With GGA-PBEsol, we obtain for Mg2ZnO3 (C2/m) (-1% biaxial strain in the (001) plane) a strain energy of 2.146 meV per atom and a ⟨σ$_{∥}$⟩ (tension positive) of -3.408 GPa.